Simulation summary

When the (100) surface of CuAuF4 (space group P-1) (ending in half a plane of Cu over F, from the bulk band edges) is calculated with r2SCAN, the ionization potential (IP) is 6.94 eV.

When the (011) face of AgCoPO4 (space group P-1) (terminated by 2 O over AgCoP, from the bulk band edges) is calculated with r2SCAN+U, the ionization potential (IP) is 6.66 eV.